Relaxed structures from a DFT study of Sn on Ga's site at the Ga core of the Lomer edge dislocation in GaAs (F-43m)

They can include metastable forms and reference structures, such as a clean host or a free molecule. Learned potentials proposed many of the starting structures, and made any amorphous part.

The defect in the dipole's cell (As280Ga279Sn, charge +1), relaxed in r2SCAN:
560
Lattice="19.9079 -20.1493 -2.0116 19.9108 20.1493 1.9971 0 0 16.0337" pbc="T T T"
Ga 19.95 -18.003 -0.007
As 22.043 -16.563 -0.008
As 18.073 -16.513 -0.008
Ga 20.443 -12.25 -0.008
Ga 24.434 -12.281 -0.009
Ga 16.551 -12.148 -0.006
Ga 12.634 -11.985 -0.005
As 26.512 -10.882 -0.01
As 18.534 -10.755 -0.006
As 22.455 -10.811 -0.009
As 10.615 -10.681 -0.003
As 14.642 -10.685 -0.004
Ga 8.582 -6.717 0.007
Ga 12.647 -6.716 0.005
Ga 16.51 -6.568 -0.005
Ga 20.376 -6.478 -0.008
Ga 24.382 -6.469 -0.01
Ga 28.469 -6.377 -0.011
Ga 32.581 -6.378 -0.012
As 6.719 -5.221 0.003
As 14.511 -5.222 0.002
As 18.362 -5.038 -0.005
As 22.322 -5.027 -0.008
As 26.358 -4.975 -0.01
As 34.692 -4.975 -0.012
As 30.525 -4.854 -0.011
Ga 9.399 -1.201 0.029
Ga 11.835 -1.202 0.03
Ga 5.543 -0.817 0.003
Ga 15.688 -0.817 -0.002
Ga 1.535 -0.742 0
Ga 19.696 -0.742 -0.007
Ga 23.73 -0.699 -0.009
Ga 37.321 -0.699 -0.014
Ga 27.82 -0.622 -0.01
Ga 33.231 -0.622 -0.012
As 10.614 -5.462 0.124
As 19.553 -19.403 1.997
Ga 18.294 -15.098 1.997
Ga 22.259 -15.139 1.996
As 20.329 -13.672 1.996
As 24.346 -13.734 1.995
As 16.478 -13.522 1.998
Ga 18.537 -9.362 1.998
Ga 22.459 -9.367 1.995
Ga 26.502 -9.392 1.994
Ga 30.525 -9.399 1.993
Ga 10.615 -9.342 2.002
Ga 14.642 -9.348 2.004
As 8.596 -8.039 2.016
As 12.634 -8.038 2.014
As 16.582 -7.934 2
As 20.474 -7.9 1.997
As 24.466 -7.928 1.995
As 28.512 -7.874 1.994
Ga 6.835 -3.857 2.01
Ga 14.396 -3.858 2.008
Ga 18.168 -3.625 1.999
Ga 22.135 -3.596 1.996
Ga 26.223 -3.52 1.994
Ga 34.828 -3.52 1.992
Ga 30.526 -3.361 1.993
As 8.785 -2.506 2.006
As 12.446 -2.509 2.008
As 5.114 -2.21 2.005
As 16.117 -2.21 2
As 20.052 -2.147 1.997
As 24.061 -2.117 1.995
As 36.989 -2.117 1.991
As 28.225 -2.023 1.994
As 32.827 -2.024 1.992
Ga 8.184 1.928 2.011
Ga 13.048 1.927 2.008
Ga 4.053 2.103 2.005
Ga 17.18 2.103 1.999
Ga 21.191 2.146 1.996
Ga 25.128 2.204 1.996
Ga 35.924 2.204 1.99
Ga 28.792 2.68 1.993
Ga 32.259 2.679 1.992
As 10.616 3.115 2.002
As 6.238 3.475 2.003
As 14.994 3.475 2.001
As 19.097 3.587 1.997
As 23.067 3.636 1.996
As 26.769 3.931 1.994
As 34.282 3.93 1.992
As 30.526 4.276 1.993
Ga 8.601 7.724 2.002
Ga 12.632 7.723 2
Ga 16.708 7.868 1.998
Ga 20.699 7.899 1.997
Ga 24.59 8.002 1.995
Ga 28.508 8.164 1.994
As 10.617 9.246 2
As 14.629 9.267 1.999
As 18.686 9.337 1.998
As 22.607 9.395 1.996
As 26.499 9.463 1.996
Ga 24.631 13.581 1.995
Ga 16.761 13.68 1.999
Ga 20.766 13.671 1.998
As 18.82 15.122 1.998
As 22.78 15.111 1.998
Ga 10.614 -4.006 2.055
Ga 19.95 -18.004 4.001
As 22.043 -16.563 4
As 18.074 -16.513 4
Ga 24.433 -12.28 3.999
Ga 20.443 -12.25 4.001
Ga 16.552 -12.149 4.004
Ga 12.633 -11.984 4.004
As 26.512 -10.881 3.998
As 18.534 -10.755 4.002
As 22.454 -10.811 3.999
As 10.615 -10.68 4.006
As 14.644 -10.689 4.007
Ga 8.623 -6.679 4.01
Ga 12.607 -6.678 4.008
Ga 16.504 -6.564 4.004
Ga 20.373 -6.476 4.001
Ga 24.381 -6.468 3.999
Ga 28.469 -6.377 3.998
Ga 32.581 -6.377 3.997
As 10.615 -5.377 4.021
As 6.724 -5.223 4.007
As 14.507 -5.224 4.006
As 18.359 -5.037 4.002
As 22.321 -5.027 4
As 26.358 -4.974 3.998
As 34.692 -4.975 3.996
As 30.525 -4.854 3.997
Ga 9.398 -1.223 4.012
Ga 11.834 -1.224 4.012
Ga 5.549 -0.816 4.009
Ga 15.682 -0.815 4.004
Ga 1.537 -0.742 4.008
Ga 19.694 -0.741 4.001
Ga 23.729 -0.699 4
Ga 37.322 -0.699 3.995
Ga 27.82 -0.622 3.998
Ga 33.232 -0.622 3.996
As 7.746 0.537 4.008
As 13.485 0.537 4.005
As 3.674 0.699 4.008
As 17.557 0.699 4.002
As 21.587 0.746 4
As 25.623 0.817 4
As 35.428 0.817 3.994
As 29.282 1.343 3.997
As 31.768 1.342 3.996
Ga 10.616 4.643 4.007
Ga 6.403 4.918 4.008
Ga 14.83 4.918 4.005
Ga 18.882 5.01 4.002
Ga 22.848 5.05 4
Ga 26.677 5.302 3.998
Ga 34.374 5.302 3.996
Ga 30.526 5.574 3.997
As 8.581 6.218 4.005
As 12.651 6.218 4.004
As 16.795 6.415 4.003
As 20.812 6.477 4.001
As 24.662 6.627 3.999
As 28.515 6.833 3.999
As 32.536 6.833 3.997
Ga 14.64 10.757 4.003
Ga 18.683 10.782 4.002
Ga 22.605 10.787 4
Ga 26.499 10.8 4.005
As 16.676 12.221 4.003
As 20.667 12.249 4.002
As 24.56 12.215 4.001
As 12.63 12.276 4.004
Ga 22.974 16.524 4.002
Ga 19.007 16.553 4.002
As 21.089 18.003 4.001
As 19.553 -19.403 6.005
Ga 18.295 -15.1 6.005
Ga 22.259 -15.139 6.004
As 20.329 -13.672 6.005
As 24.346 -13.734 6.003
As 16.48 -13.525 6.007
Ga 18.535 -9.361 6.006
Ga 22.458 -9.366 6.004
Ga 26.502 -9.391 6.002
Ga 30.525 -9.399 6.001
Ga 10.615 -9.336 6.008
Ga 14.634 -9.338 6.007
As 8.602 -8.025 6.009
As 12.628 -8.024 6.007
As 16.581 -7.934 6.007
As 20.473 -7.899 6.005
As 24.466 -7.928 6.003
As 28.512 -7.873 6.002
Ga 10.615 -4.024 6.008
Ga 6.84 -3.857 6.009
Ga 14.391 -3.857 6.008
Ga 18.165 -3.623 6.005
Ga 22.134 -3.596 6.004
Ga 26.223 -3.519 6.002
Ga 34.829 -3.52 6
Ga 30.526 -3.361 6.001
As 8.791 -2.51 6.008
As 12.44 -2.511 6.009
As 5.117 -2.211 6.011
As 16.114 -2.21 6.006
As 20.052 -2.147 6.005
As 24.06 -2.117 6.004
As 36.99 -2.117 5.999
As 28.224 -2.023 6.002
As 32.827 -2.024 6
Ga 8.184 1.921 6.01
Ga 13.048 1.921 6.007
Ga 4.053 2.103 6.012
Ga 17.179 2.103 6.005
Ga 21.19 2.146 6.004
Ga 25.128 2.203 6.004
Ga 35.924 2.204 5.998
Ga 28.792 2.68 6.002
Ga 32.259 2.679 6
As 10.616 3.113 6.009
As 6.24 3.473 6.01
As 14.992 3.473 6.007
As 19.097 3.586 6.006
As 23.067 3.635 6.004
As 26.769 3.931 6.002
As 34.282 3.93 6
As 30.526 4.276 6.001
Ga 8.601 7.724 6.009
Ga 12.632 7.724 6.008
Ga 16.708 7.869 6.007
Ga 20.699 7.899 6.005
Ga 24.588 8 6.005
Ga 28.508 8.165 6.003
As 10.617 9.247 6.009
As 14.629 9.268 6.008
As 18.687 9.337 6.007
As 22.607 9.395 6.004
As 26.497 9.46 6.008
Ga 24.638 13.585 6.004
Ga 16.762 13.681 6.007
Ga 20.768 13.673 6.006
As 18.821 15.123 6.006
As 22.782 15.112 6.005
Ga 19.95 -18.004 8.009
As 22.043 -16.563 8.008
As 18.073 -16.513 8.01
Ga 24.434 -12.281 8.007
Ga 20.443 -12.25 8.009
Ga 16.552 -12.149 8.009
Ga 12.633 -11.984 8.011
As 26.512 -10.881 8.007
As 18.534 -10.755 8.01
As 22.455 -10.811 8.008
As 10.615 -10.68 8.01
As 14.644 -10.689 8.006
Ga 8.623 -6.679 8.009
Ga 12.607 -6.678 8.007
Ga 16.504 -6.564 8.01
Ga 20.373 -6.476 8.008
Ga 24.381 -6.468 8.007
Ga 28.469 -6.377 8.006
Ga 32.581 -6.377 8.005
As 10.615 -5.377 7.995
As 6.724 -5.224 8.011
As 14.507 -5.224 8.009
As 18.359 -5.037 8.009
As 22.321 -5.027 8.008
As 26.358 -4.974 8.006
As 34.692 -4.975 8.004
As 30.525 -4.854 8.005
Ga 9.398 -1.224 8.005
Ga 11.833 -1.224 8.006
Ga 5.549 -0.816 8.012
Ga 15.682 -0.816 8.008
Ga 1.537 -0.741 8.015
Ga 19.694 -0.741 8.009
Ga 23.729 -0.699 8.008
Ga 37.322 -0.699 8.003
Ga 27.82 -0.622 8.006
Ga 33.232 -0.622 8.005
As 7.746 0.537 8.013
As 13.484 0.537 8.01
As 3.674 0.699 8.016
As 17.557 0.699 8.009
As 21.587 0.746 8.009
As 25.623 0.817 8.008
As 35.428 0.818 8.003
As 29.282 1.344 8.006
As 31.768 1.343 8.005
Ga 10.616 4.643 8.011
Ga 6.403 4.918 8.013
Ga 14.83 4.918 8.01
Ga 18.882 5.01 8.009
Ga 22.846 5.049 8.009
Ga 26.677 5.302 8.007
Ga 34.374 5.301 8.004
Ga 30.526 5.573 8.005
As 8.581 6.219 8.013
As 12.651 6.218 8.012
As 16.794 6.415 8.01
As 20.812 6.477 8.009
As 24.661 6.624 8.007
As 28.515 6.832 8.006
As 32.536 6.832 8.005
Ga 14.64 10.757 8.012
Ga 18.684 10.782 8.011
Ga 22.606 10.788 8.008
Ga 26.507 10.811 8.007
As 16.676 12.221 8.011
As 20.668 12.25 8.009
As 24.56 12.216 8.007
As 12.63 12.276 8.012
Ga 22.977 16.526 8.009
Ga 19.008 16.554 8.01
As 21.09 18.003 8.009
As 19.552 -19.403 10.014
Ga 18.294 -15.098 10.014
Ga 22.259 -15.139 10.012
As 20.329 -13.672 10.013
As 24.346 -13.734 10.012
As 16.478 -13.522 10.015
Ga 18.537 -9.362 10.014
Ga 22.459 -9.367 10.012
Ga 26.502 -9.392 10.011
Ga 30.525 -9.399 10.01
Ga 10.615 -9.343 10.015
Ga 14.642 -9.349 10.009
As 8.596 -8.038 10.002
As 12.634 -8.038 10
As 16.582 -7.934 10.014
As 20.474 -7.9 10.012
As 24.466 -7.928 10.011
As 28.512 -7.873 10.01
Ga 10.615 -4.006 9.961
Ga 6.835 -3.858 10.008
Ga 14.397 -3.858 10.007
Ga 18.168 -3.625 10.012
Ga 22.135 -3.596 10.012
Ga 26.223 -3.52 10.011
Ga 34.828 -3.52 10.009
Ga 30.526 -3.361 10.01
As 8.785 -2.507 10.01
As 12.446 -2.508 10.011
As 5.113 -2.21 10.017
As 16.117 -2.21 10.012
As 20.052 -2.146 10.013
As 24.061 -2.117 10.012
As 36.989 -2.117 10.007
As 28.225 -2.023 10.011
As 32.827 -2.024 10.009
Ga 8.184 1.927 10.01
Ga 13.048 1.928 10.006
Ga 4.053 2.103 10.018
Ga 17.179 2.103 10.012
Ga 21.191 2.145 10.013
Ga 25.128 2.203 10.013
Ga 35.924 2.204 10.007
Ga 28.792 2.68 10.01
Ga 32.259 2.679 10.009
As 10.615 3.116 10.016
As 6.238 3.475 10.017
As 14.994 3.475 10.014
As 19.097 3.587 10.014
As 23.067 3.636 10.014
As 26.769 3.931 10.011
As 34.282 3.93 10.009
As 30.526 4.276 10.01
Ga 8.601 7.724 10.017
Ga 12.632 7.723 10.016
Ga 16.708 7.868 10.015
Ga 20.698 7.899 10.013
Ga 24.588 8 10.01
Ga 28.508 8.165 10.01
As 10.617 9.246 10.017
As 14.629 9.268 10.016
As 18.686 9.337 10.015
As 22.607 9.395 10.012
As 26.497 9.46 10.007
Ga 24.638 13.585 10.01
Ga 16.762 13.681 10.015
Ga 20.768 13.673 10.014
As 18.821 15.123 10.014
As 22.782 15.112 10.012
As 10.615 -5.462 11.893
Ga 19.95 -18.003 12.018
As 22.043 -16.563 12.017
As 18.073 -16.512 12.018
Ga 20.443 -12.25 12.017
Ga 24.434 -12.281 12.016
Ga 16.551 -12.148 12.019
Ga 12.634 -11.985 12.02
As 26.512 -10.882 12.015
As 18.534 -10.755 12.018
As 22.455 -10.812 12.016
As 10.615 -10.681 12.019
As 14.642 -10.685 12.018
Ga 8.583 -6.716 12.011
Ga 12.648 -6.717 12.009
Ga 16.51 -6.568 12.019
Ga 20.375 -6.478 12.016
Ga 24.382 -6.469 12.015
Ga 28.469 -6.377 12.014
Ga 32.581 -6.378 12.013
As 6.719 -5.221 12.015
As 14.512 -5.222 12.013
As 18.362 -5.038 12.016
As 22.322 -5.027 12.016
As 26.358 -4.974 12.015
As 34.692 -4.975 12.013
As 30.525 -4.854 12.014
Ga 9.397 -1.202 11.988
Ga 11.834 -1.202 11.988
Ga 5.543 -0.818 12.019
Ga 15.688 -0.817 12.014
Ga 1.535 -0.742 12.024
Ga 19.696 -0.742 12.017
Ga 23.73 -0.699 12.016
Ga 37.321 -0.699 12.011
Ga 27.82 -0.622 12.015
Ga 33.231 -0.622 12.013
As 7.739 0.549 12.018
As 13.491 0.55 12.014
As 3.672 0.7 12.024
As 17.559 0.701 12.018
As 21.588 0.746 12.017
As 25.624 0.817 12.017
As 35.428 0.818 12.011
As 29.282 1.343 12.014
As 31.768 1.343 12.013
Ga 10.616 4.644 12.019
Ga 6.404 4.917 12.022
Ga 14.829 4.916 12.019
Ga 18.882 5.01 12.018
Ga 22.847 5.051 12.017
Ga 26.677 5.302 12.015
Ga 34.374 5.302 12.013
Ga 30.526 5.574 12.014
As 8.581 6.219 12.022
As 12.651 6.218 12.02
As 16.794 6.414 12.019
As 20.812 6.477 12.018
As 24.662 6.627 12.016
As 28.515 6.833 12.014
As 32.536 6.833 12.012
Ga 14.64 10.757 12.02
Ga 18.683 10.782 12.019
Ga 22.605 10.787 12.016
Ga 26.499 10.8 12.01
As 16.676 12.221 12.02
As 20.667 12.249 12.017
As 24.559 12.215 12.014
As 12.63 12.276 12.021
Ga 22.974 16.524 12.015
Ga 19.007 16.553 12.018
As 21.089 18.003 12.017
As 19.552 -19.403 14.022
Ga 18.294 -15.098 14.022
Ga 22.259 -15.14 14.021
As 20.329 -13.672 14.021
As 24.346 -13.735 14.02
As 16.478 -13.522 14.023
Ga 18.537 -9.363 14.023
Ga 22.459 -9.367 14.02
Ga 26.502 -9.392 14.019
Ga 30.525 -9.399 14.018
Ga 10.615 -9.348 14.025
Ga 14.64 -9.345 14.024
As 8.603 -8.033 14.026
As 12.627 -8.033 14.024
As 16.582 -7.935 14.024
As 20.474 -7.9 14.021
As 24.466 -7.928 14.02
As 28.512 -7.874 14.019
Sn 10.615 -4.055 14.025
Ga 6.8 -3.876 14.026
Ga 14.433 -3.877 14.025
Ga 18.179 -3.63 14.022
Ga 22.138 -3.597 14.021
Ga 26.224 -3.52 14.019
Ga 34.827 -3.521 14.017
Ga 30.526 -3.362 14.018
As 8.694 -2.413 14.026
As 12.537 -2.415 14.026
As 5.099 -2.207 14.028
As 16.132 -2.207 14.023
As 20.058 -2.146 14.022
As 24.063 -2.117 14.021
As 36.987 -2.117 14.016
As 28.225 -2.023 14.019
As 32.826 -2.024 14.017
Ga 8.188 1.926 14.027
Ga 13.043 1.926 14.024
Ga 4.053 2.103 14.029
Ga 17.179 2.103 14.022
Ga 21.191 2.146 14.021
Ga 25.128 2.204 14.021
Ga 35.924 2.204 14.015
Ga 28.792 2.68 14.019
Ga 32.259 2.679 14.017
As 10.615 3.117 14.026
As 6.24 3.474 14.027
As 14.991 3.473 14.024
As 19.097 3.587 14.022
As 23.067 3.636 14.022
As 26.769 3.931 14.019
As 34.282 3.931 14.017
As 30.526 4.276 14.018
Ga 8.601 7.724 14.026
Ga 12.632 7.723 14.025
Ga 16.708 7.868 14.024
Ga 20.699 7.899 14.022
Ga 24.59 8.002 14.02
Ga 28.508 8.164 14.019
As 10.617 9.246 14.025
As 14.629 9.267 14.024
As 18.686 9.337 14.023
As 22.607 9.395 14.02
As 26.499 9.464 14.018
Ga 24.632 13.581 14.019
Ga 16.761 13.68 14.024
Ga 20.766 13.671 14.022
As 18.82 15.122 14.022
As 22.78 15.111 14.02
As 7.739 0.549 16.037
As 13.492 0.55 16.033
As 3.672 0.7 16.033
As 17.559 0.701 16.027
As 21.588 0.746 16.026
As 25.624 0.817 16.025
As 35.428 0.818 16.02
As 29.282 1.344 16.023
As 31.768 1.343 16.022
Ga 10.616 4.644 16.032
Ga 6.404 4.917 16.032
Ga 14.829 4.916 16.029
Ga 18.882 5.01 16.027
Ga 22.847 5.051 16.026
Ga 26.677 5.302 16.023
Ga 34.374 5.302 16.021
Ga 30.526 5.574 16.022
As 8.582 6.219 16.031
As 12.651 6.218 16.029
As 16.794 6.414 16.028
As 20.812 6.477 16.026
As 24.662 6.627 16.024
As 28.515 6.833 16.023
As 32.536 6.833 16.021
Ga 14.64 10.757 16.029
Ga 18.683 10.781 16.027
Ga 22.605 10.786 16.025
Ga 26.501 10.804 16.024
As 16.676 12.221 16.028
As 20.667 12.249 16.026
As 24.56 12.215 16.024
As 12.63 12.275 16.029
Ga 22.963 16.52 16.026
Ga 19.004 16.552 16.027
As 21.084 18.003 16.026
